Task: estimate the r²SCAN+rVV10 result for amorphous (HfO2)0.469(ZrO2)0.296(Ta2O5)0.13(Nb2O5)0.105 (remark: a learned potential made the glass).
Answer: density 7.34 g/cm³

Q: What does r²SCAN+rVV10 give for amorphous SiGeTiBaOx (Si:Ge:Ti:Ba = 50:22:22:6) (remark: a learned potential made the glass)?
A: The density is 3.02 g/cm³.

Q: What does r²SCAN+rVV10 give for amorphous (Ta2O5)0.342(TiO2)0.658 (remark: a learned potential made the glass)?
A: The density is 6.12 g/cm³.

Task: estimate the r²SCAN+rVV10 result for amorphous Sb36Ge21Se43 (remark: a learned potential made the glass).
Answer: density 5.218 g/cm³, Young's modulus 26.140 GPa, mean coordination 2.877, mean bond length 2.622 Å and formation energy -0.079 eV/atom

Q: What does r²SCAN+rVV10 give for amorphous (HfO2)0.69(SrO)0.31 (remark: a learned potential made the glass)?
A: The density is 7.64 g/cm³.

Task: estimate the DFT (r2SCAN) result for Zr65Ni35 glass (at.%) (remark: a learned potential made the glass).
Answer: density 7.15 g/cm³

Task: estimate the r²SCAN+rVV10 result for amorphous Ti60Bi40 oxide (remark: a learned potential made the glass).
Answer: density 6.18 g/cm³

Q: What does r²SCAN+rVV10 give for amorphous Al0.51Si0.49O0.928N0.545 (remark: a learned potential made the glass)?
A: The density is 2.94 g/cm³.

Q: What does r²SCAN+rVV10 give for amorphous (Al2O3)0.299(HfO2)0.403(SiO2)0.234(TiO2)0.065 (remark: a learned potential made the glass)?
A: The density is 5.112 g/cm³, the Young's modulus is 125.316 GPa, the mean coordination of the cations is 4.991, the mean bond length is 1.904 Å and the formation energy is -3.324 eV/atom.

Task: estimate the DFT (r2SCAN) result for Mg54La46 glass (at.%) (remark: a learned potential made the glass).
Answer: density 4.240 g/cm³, mean coordination 12.29, mean bond length 3.502 Å and formation energy -0.020 eV/atom

Q: What does r²SCAN+rVV10 give for amorphous (Ta2O5)0.201(TiO2)0.351(ZrO2)0.351(Y2O3)0.097 (remark: a learned potential made the glass)?
A: The density is 6.00 g/cm³.

Task: estimate the DFT (r2SCAN) result for Co64Fe19B17 glass (at.%) (remark: a learned potential made the glass).
Answer: density 8.203 g/cm³, mean coordination 12.375, mean bond length 2.441 Å and formation energy 0.026 eV/atom